PET-MAD-S 1.6 (machine-learned potential) predicts that Sr₂BiH (space group P4/mmm, tetragonal) has a GH of 25.01 GPa, an E_Hill of 59.12 GPa, an elastic constant C11 of 57.59 GPa, an elastic constant C12 of 20.39 GPa, an elastic constant C13 of 12.45 GPa and an elastic constant C33 of 73.35 GPa.